CsNaTe (#187) by vdW-DF3-opt1 -> electron effective mass m* 0.23 m_0
ScAlSi2O7 (#5) by r2SCAN+rVV10 -> electron effective mass m* 2.00 m_0